{"formula": "C10F8", "sg": "P21/c", "case": "at 1.5 GPa", "xc": "r2SCAN+D3(BJ)", "remark": "doubtful: two programs disagree under rVV10", "unit cell dimension a [angstrom]": 8.518, "c [angstrom]": 8.291, "change in cell volume [%]": -9.169}
{"formula": "Cd2As3I", "sg": "C2/c, #15", "case": "+2% biaxial strain in the (010) plane, other dimensions held", "xc": "HSE06@PBE", "computed lowest direct band-gap energy E_dir [eV]": 1.679}
{"formula": "Mg4KAs3", "sg": "R-3m, #166", "xc": "MS2", "heat of formation [eV/atom]": -0.69}
{"formula": "AlGaS2", "sg": "P-6m2, #187", "xc": "vdW-DF-C09", "computed band gap [eV]": 1.24}
{"formula": "CoPtSr2Si2", "sg": "P-4m2, #115", "xc": "optB88-vdW", "remark": "doubtful: it relaxed to a cell whose proportions differ from the given one's by over 8%", "bulk modulus [GPa]": 35}
{"formula": "Sn2NbTaZrHf", "sg": "Aem2, #39", "xc": "r2SCAN+SOC", "electronic density of states near the Fermi level (within about 0.4 eV) [states/eV per atom]": 0.531, "energy relative to the C2 ordering [meV/atom]": -0.538}
{"formula": "In3ZnCo8Mn4", "sg": "Pm-3m, #221", "case": "+1% biaxial strain in the (110) plane", "xc": "vdW-DF2", "magnetic moment [μB/atom]": 0.99}
{"formula": "Be3Ba3As2PH3", "sg": "R3, #146", "case": "+1.6% biaxial strain in the (10-10) plane", "xc": "PET-OMAD-S (machine-learned potential)", "strain energy [meV/atom]": 3.265, "average in-plane normal stress (+ tensile, − compressive) [GPa]": 1.798}